Calculated properties

Within rev-vdW-DF2, the band of the bend of CH bonded to two C and two Mo (mixed with the bend of CH bonded to two C and Mo; C-C stretch of CH bonded to two C and Mo; the 4th highest in wavenumber of 7 such; 2 modes per cell) at the reacting site before the step C5H5* → C5H4* + H* (earlier: Cp is adsorbed alone) on clean Mo(110) (in-plane cell area of 1.1 nm²) (remark: such values missed their lab check in r2SCAN+rVV10) is found to have an intensity-weighted average harmonic wavenumber of 1006 cm-1.
Within a mean-field microkinetic model on optB88-vdW//rev-vdW-DF2 (worse than guessing on published processes), thermal-mode ALD of Ti5Si3, step 1 Ti(C6H6)2, step 2 Si2Cl6, step 3 H2, on the Ti5Si3(0001) growth surface with both Si and Ti in the terminating layer (doses: 10 Pa for 2 s then 100 Pa for 10 s then 100 Pa for 10 s, with 5 s purges) (remark: this model missed its lab check; growth from the precursor alone may be false; the model has no sink for the precursor's carbon, so any that stays limits growth; some by-products' volatility is assumed; saturation is unsure, as dense layers rebuild the surface; no growth of Ti5Si3, with solid TiCl3 favoured; that may be false, as this functional puts deposition too far uphill; the lack of growth may be false, as a ligand can't leave in the model) is found to have a net Si deposition per ALD cycle at 100 °C of 0.00 atoms/nm² and a net Ti deposition per ALD cycle at 100 °C of 0.00 atoms/nm².
A nickel atom occupying an aluminum lattice site in 2H-AlN (charge +1, spin 1, about C3v symmetry, nucleus: Ni with 4 N at 1.89 to 1.93 Å, part of the defect and with the most spin) was studied in DFT-HSE06 (remark: transition-metal guests' couplings missed their lab check; may be spin-contaminated; the orbital term is left out, and may be large), where its b(⁶¹Ni) (A∥ = a_iso + 2b) equals 27.0 MHz.
Within r2SCAN+rVV10, a single Au adatom at a B step (with a triangular microfacet) of Ru(0001) (remark: the program warned about an electronic state; the slab's magnetism may be an artefact) is found to have an energy at the lower step edge relative to the terrace of -0.538 eV.
Within HSE06 ΔSCF on r2SCAN+rVV10 geometries, a Cl atom (bonded to Al) of intact adsorbed AlCl3 on bare monoclinic HfO2(-111) (coverage 0.76 per nm²) (remark: not checked against measurements) is found to have a Cl 2p3/2 binding energy shift relative to Cl bonded to Al in gas-phase AlCl3 of -2.24 eV.
the second intermediate in the aqueous cleavage of the Ge-N bond of GeF3-NHGe(OH)3 (a cluster model of the oxidised surface of a nitride of Ge) by HF with H3O⁺ (3 further explicit waters, etchant at 1 mol/L, its parts already together, associative path; at this point: adduct) was studied in ωB97M-V/SMD//B3LYP-D4, where its WBI of the Ge–N bond to the leaving group equals 0.49, its intrinsic atomic orbital (IAO) charge on the Ge center equals 1.88 e, its IAO partial charge of the leaving nitrogen atom equals -0.88 e and its Wiberg bond index of the newly formed Ge–O bond equals 0.71.
an O vacancy with added NH near the interface of SiO2 on relaxed Si0.25Ge0.75(001) (z = 0.0 Å into amorphous SiO2, with z = 0 at interface 1) was studied in DFT-r2SCAN (remark: one site in one model; not checked against measurements), where its E_bind (>0 = bound) relative to free NH•, charge 0 before and after equals 5.28 eV, its ΔEb (positive if bound) relative to a free NH radical for EF = E_VBM(Si0.25Ge0.75) equals 5.28 eV, its energy released on binding a free NH radical, Fermi level at the middle of the Si0.25Ge0.75 band gap equals 5.28 eV and its binding energy relative to the gas-phase NH radical (positive when bound), Fermi energy at the CBM of Si0.25Ge0.75 equals 5.28 eV.
Within r2SCAN+rVV10//rev-vdW-DF2, PCH3(ads) → CH3(ads) + P(ads) on Al/Cu-terminated θ-CuAl2(101) (remark: not checked against measurements) is found to have a surface reaction energy ΔE, each adsorbate in its own cell of -0.17 eV.